Simulation summary

Within HSE06, ordered Sn0.6Ge0.1Si0.3 (R3m) is found to have a D(E) averaged from about 0.2 eV below to about 0.2 eV above EF of 0.059 states/eV per atom.
Within r2SCAN+rVV10, C2Cl6Br5SeTa (Cmc21) (remark: doubtful: it includes the strain energy of another functional's geometry) is found to have a formation energy from the elements of -0.6 eV per atom.
Within r2SCAN+SOC, La3NbO7 (Pnma) (+1.2% biaxial strain in the (100) plane) is found to have a computed smallest direct gap of 3.486 eV.
Within HSE06, NpCu4Al8 (I4/mmm) is found to have a D(E) averaged from about 0.4 eV below to about 0.4 eV above EF of 0.208 states/eV per atom, a spin polarization near the Fermi level of 6.70 % and a maximum atom-resolved spin moment of 3.695 Bohr magnetons.
Within SevenNet-l3i5 (machine-learned potential), ZrFeH (Pmma) is found to have a mean atomic volume of 11 Å3/atom.
Au2InBi2 (P63/mmc) was studied in r2SCAN, where its unit-cell edge length a equals 4.746 angstrom, its c-axis lattice parameter equals 13.49 angstrom, its volumetric mass density equals 11.70 g/cm3, its mean nearest-neighbour (NN) spacing equals 2.870 angstrom, its minimum distance from In to its nearest neighbors equals 3.063 angstrom and its maximum first-shell bond length around indium equals 3.063 angstrom.
YCu2Ga2 (P4/nmm) was studied in SevenNet-0 (machine-learned potential), where its mean atomic volume equals 17 Å3/atom.
Within r2SCAN, Hf2Pt3Cu3 (Pmmm) (at 4.5 GPa) is found to have a D(E) averaged from about 0.2 eV below to about 0.2 eV above EF of 0.642 states/eV per atom.
C10H8BrN3O2 (P21/m) was studied in r2SCAN+D3(BJ), where its hole effective mass (harmonic mean over directions) equals 4.796 m0.
ordered Al0.25Ga0.75Te0.75Se0.25 (Cm) (biaxial ε∥ = +1%, (001) plane) was studied in rev-vdW-DF2, where its computed smallest direct gap equals 0.410 eV.
eta2-AlCu (C2/m) (+2.25% biaxial strain in the (001) plane) was studied in TPSS, where its computed energy band gap equals 0.0 eV. In the lab, unstrained AlCu (C2/m) shows a band gap of 0 eV (metallic, no gap).
Within PBEsol, CuMn2Se4 (Fd-3m) (up-up-down-down antiferromagnetic order) is found to have a maximum atom-resolved spin moment of 2.696 Bohr magnetons, an energy relative to the ferromagnetically initialized state of 17.04 meV per Mn atom and a D(E) averaged from about 0.4 eV below to about 0.4 eV above EF of 0.640 states/eV per atom.